formula; space group; case; functional; result; measured
Zn2AsPSe6; P31m; -; rev-vdW-DF2; enthalpy of formation -0.22 eV per atom; -
NaBF4; I41/a; -; DFT-HSE06; calculated smallest valence-to-conduction band separation at the same k-point 10.61 eV; -
PbCl2; P-3m1; -; r2SCAN+rVV10; "minimum optical phonon frequency at q = 0 81 1/cm; top of the phonon spectrum at Γ with the LO–TO correction applied 208 1/cm; minimum eigenvalue of the static dielectric tensor 4.54"; -
Tc3Fe2RuGe2; P-4m2; -; DFT-r2SCAN; "crystal density 10.13 g cm⁻³; energy relative to the most stable decomposition products 10 meV/atom; cohesion energy 5.40 eV per atom; electronic density of states at the Fermi level N(EF) 0.65 per eV per atom"; -
ordered ScMg1.5Cd1.5; R3m; -; DFT-PBEsol; net magnetic moment μ 0.00 μ_B/atom; -
LiAu3Te2; R-3m; -; HSE06, on the structure from r2SCAN+rVV10, of the electrons alone, at long wavelengths; "HSE06 birefringence 0.332; refractive index from the HSE06 hybrid functional 2.810"; -
CaNiAu2; Cmcm; -; DFT-r2SCAN; net magnetic moment μ 0.00 μ_B/atom; -
Lu4(BO3)2(CO3)3; C2/c; -; DFT-r2SCAN; "electronic part of the relative permittivity (εel) 2.94; minimum optical phonon frequency at q = 0 49 1/cm; top of the phonon spectrum at Γ with the LO–TO correction applied 1624 1/cm"; -
BiF3; R-3; -; DFT-r2SCAN; electronic part of the relative permittivity (εel) 3.08; -
ScAgH; P4/nmm; -; DFT-r2SCAN; ρ(300 K) 14.2 μΩ·cm; -
PbV2O6; C2/m; -; r2SCAN+rVV10; average volume per atom 12.8 Å³/atom; -
SrAl2Ge2; P-3m1; -; DFT-r2SCAN; enthalpy of formation -0.49 eV per atom; -
CaCuZn3Al; P-6m2; -; phonons alone in r2SCAN, at 300 K; electron mean free path λ at 300 K (r2SCAN) 9.3 nm; -
Pb6(Te2O6)(TeO3)2Br4; C2/m; -; r2SCAN+rVV10; "crystal density 7.41 g cm⁻³; energy relative to the most stable decomposition products -11 meV/atom; cohesion energy 3.91 eV per atom"; Pb6(Te2O6)(TeO3)2Br4 (monoclinic): density 7.295 g/cm³ (single crystal, calculated from X-ray cell)
Ag2PdCl6; P-31m; -; DFT-r2SCAN; net magnetic moment μ 0.00 μ_B/atom; -
Bi3Se2S2Cl; C2/m; -; DFT-HSE06; calculated smallest valence-to-conduction band separation at the same k-point 1.51 eV; -
GaAlCl4; Pnma; -; DFT-HSE06; calculated smallest valence-to-conduction band separation at the same k-point 5.24 eV; -
Ba4Al4Si4H3; P3m1; -; DFT-r2SCAN; net magnetic moment μ 0.06 μ_B/atom; -
Mg3Cd2N; P-3m1; -; DFT-r2SCAN; "crystal density 4.77 g cm⁻³; energy relative to the most stable decomposition products 66 meV/atom; cohesion energy 2.38 eV per atom; electronic density of states at the Fermi level N(EF) 0.28 per eV per atom"; -
ZrCl3; P6_3/mcm; -; rev-vdW-DF2; calculated band gap 0.00 eV; -
Tl2TiF6; P-3m1; -; DFT-HSE06; calculated band gap 5.12 eV; -
ordered NiGa0.5Al0.5; Fm-3m; -; DFT-r2SCAN; average volume per atom 11.8 Å³/atom; -
NaLaIrH6; F-43m; -; DFT-r2SCAN; net magnetic moment μ 0.00 μ_B/atom; -
Na2LiF3; C2/c; -; DFT-PBEsol; net magnetic moment μ 0.00 μ_B/atom; -
NaGaS2; I-42d; -; DFT-r2SCAN; average volume per atom 22.7 Å³/atom; -
HfMoSi; Pnma; species: O2; DFT-r2SCAN; "exothermicity of the O2 uptake reaction 10.14 eV per molecule; gravimetric O2 uptake in the first step 5.9 %"; -
HgTeO3; Aem2; -; r2SCAN+rVV10; static dielectric constant κ 47.3; -
Li3Be2I7; C2/m; -; r2SCAN+rVV10; calculated smallest valence-to-conduction band separation at the same k-point 4.35 eV; -
KZnVO4; Cc; -; DFT-r2SCAN; enthalpy of formation -2.30 eV per atom; -
KNaB2O4; R3; -; DFT-r2SCAN; "maximum phonon frequency ω_max at the Gamma point (no NAC) 1571 1/cm; frequency ω of the phonon with the highest infrared intensity 1232 1/cm; strength of the most intense infrared absorption line normalised to the summed strength of all lines 35 %; maximum IR mode intensity 1643 km/mol per formula unit; volume-normalized sum of all IR mode intensities 46.94 km/mol per Å³"; -
NbC; P63/mmc; -; DFT-r2SCAN; "minimum plasma frequency over polarization directions 4.09 eV; solar absorptivity of a planar surface 45 %; localized surface plasmon resonance quality factor −ε1/ε2 at 633 nm 0.00; R(633 nm) 53 %; absolute reflectance anisotropy between polarizations at 633 nm 24 points; ωp,mid/ωp,max (principal values) 0.55"; -
SrOsB4; Cmmm; -; a learned potential, quasi-harmonic to first order, on a structure that the potential relaxed and DFT didn't; "MLIP-predicted CLTE at T = 300 K, averaged over the three axes 6.3 ×10⁻⁶ K⁻¹; linear thermal expansivity α averaged over 300–1000 K with a machine-learned force field 7.9 ×10⁻⁶ K⁻¹; Grüneisen γ (300 K, ML potential) 1.35; αV KT (300 K, ML potential) 3.49 MPa/K; linear thermal expansion coefficient along the a axis at 300 K from a machine-learning potential 6.9 ×10⁻⁶ K⁻¹; coefficient of thermal expansion in the b direction at 300 K calculated with a machine learning interatomic potential 5.9 ×10⁻⁶ K⁻¹"; -